| Compound | Symmetry | Case | Method | Calculated band gap [eV] | measured |
|---|---|---|---|---|---|
| CaPtGeSi2 | I4mm | - | MGGAC | 0.0 | - |
| Pd4Mg3Al | Im-3m | - | HSE | 0.0 | - |
| HfTiNbSi6 | Imm2 | (110) surface, 6.9 Å film | HSE | 0.0 | - |
| MgGaNO | Pca21 | (100) surface, 5.6 Å film | HSE | 2.9 | - |
| MgScZr2 | - | (110)-oriented film, about 9 Å thick, with Li for the outermost Mg | HSE | 0.0 | - |
| ZrGe | Pnma | - | HSEsol | 0.0 | band gap 0 eV (metallic, no gap) |
| ordered PdIn0.5Ga0.5 | P6_3/mmc | - | rev-vdW-DF2 | 0.0 | - |
| LaIrZn | Pnma | - | HSE03 | 0.0 | - |